Task: estimate the r²SCAN+rVV10 result for the mercury indium selenide HgIn2Se2 (R-3m).
Answer: net moment 0.00 μB per atom

Task: estimate the HSE06 result for the sodium palladium sulfide Na2PdS2 (Immm).
Answer: theoretical least direct gap 2.36 eV

Q: What does HSE06 give for the calcium tin sulfide CaSn2S3 (P-3m1)?
A: The theoretical band gap is 0.89 eV.

Task: estimate the r²SCAN result for ordered Sn0.5Ge0.5I2 (P2/m).
Answer: hole mass in the heaviest direction 2.16 mₑ, holes' distance to the next band at their edge 0.92 eV, electrons' least distance to the next band, among the states near their edge 0.40 eV, holes' least distance to the next band, among the states near their edge 0.41 eV, distance from the electrons' edge to the other spin's 0.00 eV and distance from the holes' edge to the other spin's 0.00 eV

Task: estimate the r²SCAN+rVV10 result for 1T-Sc2CCl2.
Answer: net moment 0.00 μB per atom

In the lab, AlSb (F-43m) shows a band gap of 1.6 eV (zincblende, 0 K).
Task: estimate the HSE06 with spin-orbit coupling result for the aluminum antimonide AlSb.
Answer: theoretical band gap 1.55 eV

Task: estimate the r²SCAN, of the electrons alone result for the calcium lead bromide CaPb3Br8 (Pm-3m).
Answer: birefringence 0.000 and refractive index 2.171

Task: estimate the GGA-PBEsol result for CuSeS (P213).
Answer: energy of formation -0.13 eV per atom

Task: estimate the G₀W₀@r²SCAN (with r²SCAN's spin-orbit coupling added) result for Zn(NH3)CN2 (P21/c).
Answer: theoretical least direct gap by G0W0 with spin-orbit coupling 5.69 eV and theoretical excess of the least direct gap over the band gap by G0W0 with spin-orbit coupling 0.13 eV

Task: estimate the r²SCAN result for the Mg-Zr-Ga compound MgZrGa2 (P4/mmm).
Answer: volume 17.8 Å³ per atom

Experimentally, KNO3 (Pnma) has a density of 2.109 g/cm³ (specific gravity) and a cohesive energy of 1804.1 kJ/mol (enthalpy of atomisation at 298.15 K).
Q: What does r²SCAN give for KNO3 (C2/m)?
A: The density is 2.15 g/cm³ and the cohesive energy is 3.88 eV/atom.

Task: estimate the G₀W₀@r²SCAN result for Si2OCl2 (C2/m) (start: r²SCAN).
Answer: least direct gap by G0W0 from r2SCAN 2.77 eV and excess of the least direct gap over the band gap by G0W0 from r2SCAN 0.00 eV